Simulation summary

With r²SCAN shifted to the HSE06 gap, we obtain for SrInNbO5 [C2/c] a refractive index at long wavelengths of 2.00, an electronic permittivity of 4.00, a refractive index at 589 nm of 2.06, a birefringence at long wavelengths of 0.043, a birefringence at 589 nm of 0.055 and a Abbe number of 25. With r²SCAN+rVV10 shifted to the HSE06 gap, we obtain for Mg2P2Se6 [C2/m] a refractive index at long wavelengths of 2.50, an electronic permittivity of 6.27, a refractive index at 589 nm of 2.66, a birefringence at long wavelengths of 0.351, a birefringence at 589 nm of 0.427 and a Abbe number of 13. Calculations on Tl2YBiS4 [P2/m] with r²SCAN shifted to the HSE06 gap with spin–orbit coupling yield a refractive index at long wavelengths of 3.20, an electronic permittivity of 10.3, a refractive index at 589 nm of 3.80, a birefringence at long wavelengths of 0.128, a birefringence at 589 nm of 0.209 and an onset of direct absorption at 1 per μm of 1.26 eV. Calculations on Rb4La3USe8 [R-3m] with r²SCAN+rVV10 shifted to the HSE06 gap yield a refractive index at long wavelengths of 2.26, an electronic permittivity of 5.09, a refractive index at 589 nm of 2.16, a birefringence at long wavelengths of 0.176, a birefringence at 589 nm of 0.031 and an onset of direct absorption at 1 per μm of 1.33 eV. With r²SCAN shifted to the HSE06 gap, we obtain for CaLaMgTaO6 [Pc] a refractive index at long wavelengths of 1.99, an electronic permittivity of 3.98, a refractive index at 589 nm of 2.03, a birefringence at long wavelengths of 0.021, a birefringence at 589 nm of 0.023 and a Abbe number of 40. Calculations on ZrSnF6 [P2/c] with r²SCAN+rVV10 shifted to the HSE06 gap yield a refractive index at long wavelengths of 1.75, an electronic permittivity of 3.06, a refractive index at 589 nm of 1.78, a birefringence at long wavelengths of 0.052, a birefringence at 589 nm of 0.062 and a Abbe number of 34. Calculations on Na7PaO6 [R3] with r²SCAN shifted to the HSE06 gap yield a refractive index at long wavelengths of 1.70, an electronic permittivity of 2.89, a refractive index at 589 nm of 1.73, a birefringence at long wavelengths of 0.010, a birefringence at 589 nm of 0.011 and a Abbe number of 30. Calculations on Li3TbDy2Se6 [C2/m] with r²SCAN shifted to the HSE06 gap yield a refractive index at long wavelengths of 2.47, an electronic permittivity of 6.12, a refractive index at 589 nm of 2.65, a birefringence at long wavelengths of 0.110, a birefringence at 589 nm of 0.150 and an onset of direct absorption at 1 per μm of 3.47 eV.